DFT results

At the r2SCAN+rVV10 level, BiMgBa2As in No. 36 shows an energy offset between the first and second valence bands of 0.37 eV. At the r²SCAN level, Ti3Ir in Immm shows an interband part of Im ε(ω) at a photon energy of 0.5 eV of 59, an interband part of Im ε(ω) at a photon energy of 0.75 eV of 34, an interband part of Im ε(ω) at a photon energy of 1 eV of 35, an interband part of Im ε(ω) at a photon energy of 1.25 eV of 41, an interband part of Im ε(ω) at a photon energy of 1.5 eV of 37 and an interband part of Im ε(ω) at a photon energy of 2 eV of 28. At the r²SCAN level, zinkosite (anhydrous zinc sulfate) shows a hole mass parallel to the c-axis of 1.3 mₑ, an effective hole mass parallel to b of 2.4 mₑ and an effective mass of holes in the a direction of 7.5 mₑ. According to r2SCAN+rVV10, C9H14Br2O2 in No. 2 has a me* (DOS) of 9.8 mₑ, an effective density of states at the conduction band edge at 300 K of 7.7e+20 per cm³, an E_CB2 − E_CB1 of 0.05 eV, a hole effective mass mh* of 15 mₑ, a valence-band density-of-states effective mass of 14 mₑ and an effective DOS Nv (T = 300 K) of 1.3e+21 per cm³. At the r2SCAN+rVV10 level, C9H14CdN3NaO10 in No. 2 shows an average partial charge on sodium by Bader partitioning of 0.91 e, an average partial charge on cadmium by Bader partitioning of 1.34 e, an average partial charge on carbon by Bader partitioning of 1.10 e, an average partial charge on oxygen by Bader partitioning of -1.26 e, an average partial charge on nitrogen by Bader partitioning of -1.30 e and an average partial charge on hydrogen by Bader partitioning of 0.31 e. According to r²SCAN, ZnCuNiBa in No. 160 has an EFG Vzz (Zn) of 8.97 ×10²¹ V/m², a zinc electric field gradient (EFG) asymmetry parameter of 0.00, an absolute value of the nuclear quadrupole coupling constant of zinc of 26.5 MHz and a highest Zn NQR frequency of 7.94 MHz. According to r2SCAN+rVV10 shifted to the HSE06 gap, Ta2OTe4Br10 in No. 2 has a real part of the refractive index at 589 nm with the electric field 37° off the b axis of 2.18, a n(589 nm) at 23° from the a axis of 2.56 and a principal index of refraction at λ = 589 nm with vibration direction 51° from c of 2.90. At the r²SCAN level, Mg4Ca5 in No. 139 shows an average atomic basin volume of calcium from Bader analysis of 20.4 Å^3 and an average atomic basin volume of magnesium from Bader analysis of 43.6 Å^3. According to r2SCAN+rVV10, C12H10Br2N2Zn in No. 2 has a C44 of 5.4 GPa, a C55 of 5.7 GPa, a C66 of 5.9 GPa, a C14 of 0.5 GPa, a C15 of 0.8 GPa and a C16 of -1.2 GPa. According to r²SCAN, Eu2VO7C in No. 2 has an EFG Vzz (V) of 3.14 ×10²¹ V/m², a vanadium electric field gradient (EFG) asymmetry parameter of 0.56, an absolute value of the nuclear quadrupole coupling constant of vanadium of 3.95 MHz, a highest V NQR frequency of 0.820 MHz, an EFG Vzz (C) of 3.07 ×10²¹ V/m² and a carbon electric field gradient (EFG) asymmetry parameter of 0.15. At the r2SCAN+rVV10 level, NbKCsCl6 in No. 163 shows a m(Nb) of 0.64 Bohr magnetons. According to r²SCAN, PdVTi4 in No. 12 has an EFG Vzz (V) of 3.56 ×10²¹ V/m², a vanadium electric field gradient (EFG) asymmetry parameter of 0.50, an absolute value of the nuclear quadrupole coupling constant of vanadium of 4.47 MHz, a highest V NQR frequency of 0.933 MHz, an EFG Vzz (Pd) of 8.22 ×10²¹ V/m² and a palladium electric field gradient (EFG) asymmetry parameter of 0.56. According to r²SCAN, Tb4RhCd in F-43m has a C11 of 101 GPa, a C12 of 43.4 GPa and a C44 of 29.3 GPa. According to r²SCAN, AuPd4Mg3 in No. 47 has a Pd 4d orbital occupancy per atom of 9.6, a palladium 4d band centre (filled states only, Fermi level at zero) of -2.78 eV, an Au 5d orbital occupancy per atom of 9.8 and a gold 5d band centre (filled states only, Fermi level at zero) of -4.47 eV. According to HSE06, Ba2SrAl2As4 in C2/m has a calculated direct gap Eg^dir of 0.85 eV and a calculated E_gap with SO coupling of 0.75 eV. According to r2SCAN+rVV10, VO3 in C2/m has an average partial charge on vanadium by Bader partitioning of 2.29 e and an average partial charge on oxygen by Bader partitioning of -0.76 e.